r2SCAN+U predicts that GaCrSbO6 (space group P42nm) has a cell volume per atom of 10.3 Å³/atom.